First-principles data

Formula & Space group & Case & Functional & Remark & Result \\
\hline
T′-CuLa$_2$O$_4$ & I4/mmm & Te$_\text{Cu}$ center, 1/5 substitution & PET-OMat-S (machine-learned potential) & - & substitution energy 0.05 eV \\
Ag3BrI2 & Imm2 & (100) surface, 11.3 Å film & hybrid DFT (HSE06) & - & electron affinity 3.95 eV \\
monoclinic Ge$_5$SiC$_2$ & Pm & - & DFT (PBEsol) & - & density of states within about 0.4 eV of the Fermi level 0.176 states/eV per atom \\
LiZnPO4 & I-4 & - & DFT (PBEsol) & without LO-TO splitting & highest zone-center phonon 996 cm⁻¹ \\